Computed values

With r2SCAN+U, we obtain for the (10-1) surface of WP3O9 [Cc] (top layer P, then O, from the bulk band edges) an ionization energy of 5.4 eV.
With r2SCAN with HSE06 band edges, we obtain for the Li_{i} defect in Nb2P4O15 [P21] (in the growth that favours it most) a ΔE_f(q = +1) with the Fermi energy at the VBM of -2.66 eV and a ΔE_f(q = 0) with the Fermi energy at the VBM of 1.73 eV.
With DFT (r2SCAN), we obtain for the (110) surface of GdIn3 [Pm-3m] (ending in 2 In over GdIn and, on the other side, ending in GdIn over 2 In) a surface energy averaged over both terminations of 0.93 J m⁻² and an average of the principal surface stresses (mean of both faces, tension positive) of 0.9 N/m.
Calculations on BaCaNiZn [R3m] with r2SCAN+rVV10 yield a calculated E_g of 0.0 eV.